Calculations on NbP (103) [I4$_1$md] on top of TaAs (103) [I4$_1$md] with r2SCAN+rVV10 yield a work of separation W$_{sep}$ of 2.55 J/m^2, a shortest interatomic distance across the interface of 2.65 Å and a ΔΦ (NbP relative to TaAs) of 0.125 eV.

Calculations on GeTe (11-20) [R3m] on top of SiC (100) [F-43m], fit 2 with r2SCAN+rVV10 yield a work of separation W$_{sep}$ of 2.99 J/m^2, a shortest interatomic distance across the interface of 1.98 Å and an interface dipole Δ of 0.194 eV.

Calculations on HfW$_2$ (110) [Fd-3m] on top of Ag (111) [Fm-3m] with r2SCAN+rVV10 yield a work of separation W$_{sep}$ of 3.06 J/m^2, a shortest interatomic distance across the interface of 2.79 Å and a ΔΦ (HfW$_2$ relative to Ag) of -0.283 eV.

Calculations on P-4m2 Si3Ge(210) [diamond structure (310)] on P42/mnm GeO2(100) with r2SCAN+rVV10 yield a work of separation W$_{sep}$ of 1.52 J/m^2, a shortest interatomic distance across the interface of 1.62 Å and an interface dipole Δ of -0.681 eV.

With r2SCAN+rVV10, we obtain for P4/mmm K2PtCl4(100) on P-3m1 MgI2(0001) a work of separation W$_{sep}$ of 0.153 J/m^2, a shortest interatomic distance across the interface of 3.57 Å and an interface dipole Δ of -0.391 eV.

With r2SCAN+rVV10, we obtain for P-3m1 SiTe2(10-10) on P63mc AlN(10-10) (remark: this method failed a lab check: work of separation) a work of separation W$_{sep}$ of 0.880 J/m^2.

With r2SCAN+rVV10, we obtain for BaF$_2$ (110) [Fm-3m] on top of ZnTe (110) [F-43m] a work of separation W$_{sep}$ of 0.533 J/m^2, a shortest interatomic distance across the interface of 2.05 Å and an interface dipole Δ of -2.21 eV.

Calculations on GeTe (11-20) [R3m] on top of CuGaO$_2$ (01-12) [R-3m] with r2SCAN+rVV10 yield a work of separation W$_{sep}$ of 0.670 J/m^2, a shortest interatomic distance across the interface of 2.09 Å and an interface dipole Δ of 0.216 eV.

Calculations on P4/mmm CoPt(101) on P6/mmm HfB2(0001) with r2SCAN+rVV10 yield a work of separation W$_{sep}$ of 5.29 J/m^2, a shortest interatomic distance across the interface of 2.57 Å and a ΔΦ (CoPt relative to HfB$_2$) of 0.215 eV.

With r2SCAN+rVV10, we obtain for MoB (001) [I4$_1$/amd] on top of Ta (100) [Im-3m] a work of separation W$_{sep}$ of 4.92 J/m^2, a shortest interatomic distance across the interface of 2.18 Å and a ΔΦ (MoB relative to Ta) of 0.757 eV.

Calculations on NbFeSb (110) [F-43m] on top of Sb$_2$Se$_3$ (100) [Pnma] with r2SCAN+rVV10 yield a work of separation W$_{sep}$ of 1.59 J/m^2, a shortest interatomic distance across the interface of 2.35 Å and an interface dipole Δ of -0.148 eV.

With r2SCAN+rVV10, we obtain for Im-3m Ta(110) on R-3m Ba3As2O8(01-12) (remark: this method failed a lab check: work of separation) a work of separation W$_{sep}$ of 1.15 J/m^2.

Calculations on Al (110) [Fm-3m] on top of ZrMo$_2$ (110) [Fd-3m] with r2SCAN+rVV10 yield a work of separation W$_{sep}$ of 4.17 J/m^2, a shortest interatomic distance across the interface of 2.58 Å and a ΔΦ (Al relative to ZrMo$_2$) of 0.0762 eV.

Calculations on Pd (111) [Fm-3m] on top of LaTe (100) [Fm-3m] with r2SCAN+rVV10 yield a work of separation W$_{sep}$ of 2.85 J/m^2, a shortest interatomic distance across the interface of 2.65 Å and a ΔΦ (Pd relative to LaTe) of 2.56 eV.

With r2SCAN+rVV10, we obtain for Pt (111) [Fm-3m] on top of V$_6$Si$_5$ (110) [Ibam] a work of separation W$_{sep}$ of 5.05 J/m^2, a shortest interatomic distance across the interface of 2.31 Å and a ΔΦ (Pt relative to V$_6$Si$_5$) of 0.849 eV.

With r2SCAN+rVV10, we obtain for SbI$_3$ (10-11) [R-3] on top of Zr$_3$GeO$_8$ (001) [I-42m] a work of separation W$_{sep}$ of 0.315 J/m^2, a shortest interatomic distance across the interface of 2.24 Å and an interface dipole Δ of 0.115 eV.